Ag2TaNbO6 [R3] was studied in PBE, where its formation enthalpy equals -1.94 eV atom⁻¹.

PbVNSb [P3m1] was studied in PET-OMat-S (machine-learned potential), where its formation enthalpy equals -0.18 eV atom⁻¹.

Within PBEsol, Pt3PdGeSi3 [Pm] (+4.5% biaxial strain in the (100) plane) is found to have a longest Pd–neighbour distance in the first coordination sphere of 3.142 Å and an ε⊥ (normal to the (100) plane) of -3.779 %.

Within PBE, NaLaVO4 [I4mm] (spins alternating (001) planes) (remark: doubtful) is found to have a D(E) averaged from about 0.4 eV below to about 0.4 eV above EF of 0.380 states/eV per atom.

Hf2RuNi [P4/mmm] was studied in LDA, where its D(E) averaged from about 0.2 eV below to about 0.2 eV above EF equals 0.693 states/eV per atom and its avg. Fermi velocity vF equals 4.086 10⁵ m/s.

Within RPBE, Mn5O8 [C2/m] (remark: doubtful: it includes the strain energy of another functional's geometry) is found to have a formation enthalpy of -1.64 eV atom⁻¹.

Within PBE+D3(BJ), ZrSnS2Se2 [Pm] is found to have an avg. NN distance at the Zr site (6 neighbors) of 2.643 Å.

NaAgCl2 [P3m1] was studied in TPSS, where its CBM effective mass equals 0.41 mₑ.

NbCoAl2 [P4/mmm] (no spin) was studied in LDA, where its D(E) averaged from about 0.4 eV below to about 0.4 eV above EF equals 0.801 states/eV per atom.

Within PBEsol, elemental iron (Fe) [Im-3m] (started as bcc) is found to have a D(E) averaged from about 0.2 eV below to about 0.2 eV above EF of 0.941 states/eV per atom, an avg. Fermi velocity vF of 4.121 10⁵ m/s, a spin polarization near EF of 46.41 %, a largest on-site spin moment of 2.141 Bohr magnetons, a polycrystalline shear modulus in the Voigt-Reuss-Hill approximation of 100.3 GPa and an E_VRH of 262.4 GPa. Experimentally, Fe (Im-3m) has an ordered moment of 2.18 μB (for Fe, spin moment, 3d plus 4s, neutron diffraction), a shear modulus of 83 GPa (bcc) and a Young's modulus of 207 GPa (annealed).

Within CHGNet 0.3.0 (machine-learned potential), ThCr2Si2-type PrCo2Si2 [I4/mmm] (+1.6% biaxial strain in the (001) plane, other dimensions held) is found to have an E_strain of 7.015 meV/atom and a mean in-plane stress (negative in compression) of 4.278 GPa.

SnSi2O6 [C2] (-1.2% biaxial strain in the (010) plane) was studied in HSEsol, where its computed lowest direct bandgap equals 5.249 eV.